Simulation summary

B20 CoSi [P2₁3, #198], (001) surface plane, 11.1 Å film
functional: revPBE
calculated bandgap: 0.0 eV